Q: What does r2SCAN give for a neutral P self-interstitial in monoclinic indium gallium aluminum phosphide (InGa<sub>5</sub>Al<sub>2</sub>P<sub>8</sub>) (Pm) (32-atom supercell)?
A: The calculated largest eigenvalue gap in the neighborhood of the Fermi level is 0.402 eV and the calculated energy gap between occupied and unoccupied states is 0.000 eV.

Q: What does LDA give for a neutral Al-on-Zn antisite in rhombohedral zinc chromium aluminum oxide (Zn<sub>2</sub>CrAl<sub>3</sub>O<sub>8</sub>) (R-3m) (28-atom supercell) (remark: doubtful: the result may have an error that comes from the set-up or the analysis)?
A: The calculated largest eigenvalue gap in the neighborhood of the Fermi level is 1.770 eV.

Task: estimate the DD-r²SCANH result for monoclinic Zn<sub>6</sub>SeTe<sub>5</sub> (Cm).
Answer: calculated largest eigenvalue gap in the neighborhood of the Fermi level 2.217 eV and calculated energy gap between occupied and unoccupied states 2.217 eV

Task: estimate the HSE06 result for Eu substituting for K in KNbO3 (P4mm) (16.7% Eu).
Answer: calculated largest eigenvalue gap in the neighborhood of the Fermi level 2.206 eV and calculated energy gap between occupied and unoccupied states 0.000 eV

Task: estimate the DD-r²SCANH result for rhombohedral strontium tin iodide (Sr<sub>2</sub>SnI<sub>6</sub>) (R-3m).
Answer: calculated largest eigenvalue gap in the neighborhood of the Fermi level 3.275 eV and calculated energy gap between occupied and unoccupied states 3.275 eV

Q: What does HSE06 give for a neutral Sr vacancy (8-fold site) in Sr2AlGeAs (P-1) (30-atom cell)?
A: The calculated largest eigenvalue gap in the neighborhood of the Fermi level is 0.864 eV and the calculated energy gap between occupied and unoccupied states is 0.864 eV.

Q: What does HISS give for orthorhombic sodium iron selenide (Na<sub>2</sub>FeSe<sub>2</sub>) (Ibam) (remark: not the ground state)?
A: The calculated largest eigenvalue gap in the neighborhood of the Fermi level is 2.355 eV, the calculated energy gap between occupied and unoccupied states is 2.355 eV and the maximum spin magnetic moment on a single atom is 3.577 μB.

Q: What does PBEsol give for substitutional Cl on the Te site (next to 2 Ba, 1 Ca and 3 Sr) in monoclinic barium strontium calcium telluride (BaSr<sub>2</sub>CaTe<sub>4</sub>) (P2/m) (1-in-16 replacement)?
A: The calculated largest eigenvalue gap in the neighborhood of the Fermi level is 1.520 eV and the calculated energy gap between occupied and unoccupied states is 0.000 eV.